Simulation summary

ZnCuS2 (P-4m2, no. 115)
functional: PBEsol+D3(BJ)
mean atomic volume: 18 Å³/atom

ordered Ba0.25Sr0.75PtTe (C2/m, no. 12)
functional: DFT-r2SCAN
mean atomic volume: 27 Å³/atom

CdHg3BeSTe4 (Pm, no. 6)
functional: DFT-r2SCAN
mean atomic volume: 31 Å³/atom

ordered Ba0.75Sr0.25TaIr (I4mm, no. 107)
functional: DFT-PBEsol
mean atomic volume: 26 Å³/atom

Zn4SbP3I4 (Cm, no. 8)
functional: rev-vdW-DF2
mean atomic volume: 29 Å³/atom

MgLa2Y (I-4m2, no. 119)
functional: SevenNet-l3i5 (machine-learned potential)
mean atomic volume: 32 Å³/atom

In5N2P3 (Cm)
functional: DFT-PBEsol
mean atomic volume: 21 Å³/atom

Ag3ScBi2 (C2/m, no. 12)
functional: DFT-PBEsol
mean atomic volume: 22 Å³/atom

Mg4SiGe3P2As6 (P1)
functional: PET-OMAD-S (machine-learned potential)
mean atomic volume: 24 Å³/atom

Zr6MnSnPb (P-6, no. 174)
functional: r2SCAN+rVV10
mean atomic volume: 22 Å³/atom

Ir4BiAs3S4 (R3, no. 146)
functional: DFT-HSE06
mean atomic volume: 17 Å³/atom

Y3Ga2Sn2 (C2/m, no. 12)
functional: DFT-HSE06
mean atomic volume: 25 Å³/atom

KNa2P (Fm-3m)
functional: PET-OMat-S (machine-learned potential)
mean atomic volume: 24 Å³/atom

CsRbCdNiF6 (F-43m, no. 216)
functional: DFT-PBEsol
remark: not the ground state
mean atomic volume: 15 Å³/atom

LaIrRhSb2 (P4/nmm, no. 129)
functional: DFT-PBEsol
mean atomic volume: 21 Å³/atom

CaZnO2 (P3_121, no. 152)
functional: r2SCAN+D3(BJ)
mean atomic volume: 14 Å³/atom